{"compound": "gas-phase dissociative ionization e⁻ + n-C4F9 → 1-C4F8⁺ + F + 2 e⁻", "system": "parent molecule: nonafluorobutyl radical", "method": "B2GP-PLYP-D3(BJ)//ωB97X-D3(BJ)", "remark": "not checked against measurements", "thermochemical threshold energy at 0 K [eV]": 12.73}
{"compound": "gas-phase dissociative ionization e⁻ + CoMe(CO) → CoMe⁺ + CO + 2 e⁻", "method": "PBE0-D3(BJ)//ωB97X-D3(BJ)", "remark": "not checked against measurements", "thermochemical threshold energy at 0 K [eV]": 8.99}
{"compound": "gas-phase dissociative electron attachment e⁻ + Te(OH)(OMe) → Te(OMe) + OH⁻", "method": "ωB97M-V//ωB97X-D3(BJ)", "remark": "not checked against measurements", "thermochemical threshold energy at 0 K [eV]": 1.12}
{"compound": "the gas-phase dissociative ionization e⁻ + NHBr → NH⁺ + Br + 2 e⁻", "method": "PBE0-D3(BJ)//ωB97X-D3(BJ)", "remark": "not checked against measurements; a ground state's spin is unsure", "thermochemical threshold energy at 0 K [eV]": 15.94}
{"compound": "dissociative (e,2e) reaction of gas-phase SnF2Br leading to neutral SnF2 and the Br⁺ ion", "method": "CCSD(T)//ωB97X-D3(BJ)", "remark": "not checked against measurements", "thermochemical threshold energy at 0 K [eV]": 12.67}
{"compound": "gas-phase dissociative electron attachment e⁻ + iPrNH2 → iPr⁻ + NH2", "system": "parent molecule: isopropylamine", "method": "B2GP-PLYP-D3(BJ)//ωB97X-D3(BJ)", "remark": "not checked against measurements", "thermochemical threshold energy at 0 K [eV]": 3.84}
{"compound": "gas-phase dissociative electron attachment e⁻ + Nb(NtBu)F2 → NbF2 + NtBu⁻", "method": "r2SCAN-D4//ωB97X-D3(BJ)", "remark": "not checked against measurements", "thermochemical threshold energy at 0 K [eV]": 4.82}
{"compound": "gas-phase ion-pair dissociation e⁻ + MoCl2(CO) → MoCl(CO)⁺ + Cl⁻ + e⁻", "method": "CCSD(T)//ωB97X-D3(BJ)", "remark": "not checked against measurements; a ground state's spin is unsure", "thermochemical threshold energy at 0 K [eV]": 8.01}
{"compound": "dissociative (e,2e) reaction of gas-phase OsOF2 leading to neutral OsOF and the F⁺ ion", "method": "ωB97M-V//ωB97X-D3(BJ)", "remark": "not checked against measurements", "thermochemical threshold energy at 0 K [eV]": 22.14}
{"compound": "the gas-phase ion-pair formation e⁻ + CoCl2(AsH3) → CoCl(AsH3)⁺ + Cl⁻ + e⁻", "method": "CCSD(T)//ωB97X-D3(BJ)", "remark": "not checked against measurements", "thermochemical threshold energy at 0 K [eV]": 7.59}
{"compound": "gas-phase ion-pair formation e⁻ + Mo(MeCp)(CO) → Mo(CO)⁺ + MeCp⁻ + e⁻", "method": "B2GP-PLYP-D3(BJ)//ωB97X-D3(BJ)", "remark": "not checked against measurements; a ground state's spin is unsure; spin-contaminated", "thermochemical threshold energy at 0 K [eV]": 9.12}
{"compound": "gas-phase ion-pair formation e⁻ + La(OMe)2 → La(OMe)⁺ + OCH3⁻ + e⁻", "method": "CCSD(T)//ωB97X-D3(BJ)", "remark": "not checked against measurements", "thermochemical threshold energy at 0 K [eV]": 8.49}
{"compound": "the gas-phase dissociative ionization e⁻ + MoOFCl → MoFCl + O⁺ + 2 e⁻", "method": "CCSD(T)//ωB97X-D3(BJ)", "remark": "not checked against measurements; some of this molecule's thresholds have a large triples correction", "thermochemical threshold energy at 0 K [eV]": 20.35}
{"compound": "reaction MoH(CO)5(g) + e⁻ → Mo(CO)5⁺(g) + H(g) + 2e⁻", "method": "ωB97M-V//ωB97X-D3(BJ)", "remark": "not checked against measurements", "thermochemical threshold energy at 0 K [eV]": 9.59}
{"compound": "gas-phase ion-pair dissociation e⁻ + SnCl2I → SnClI⁺ + Cl⁻ + e⁻", "method": "CCSD(T)//ωB97X-D3(BJ)", "remark": "not checked against measurements", "thermochemical threshold energy at 0 K [eV]": 7.64}
{"compound": "gas-phase negative-ion formation process NiI + e⁻ → I⁻ + Ni", "method": "r2SCAN-D4//ωB97X-D3(BJ)", "remark": "not checked against measurements; an electronic state is unsure", "thermochemical threshold energy at 0 K [eV]": -0.19}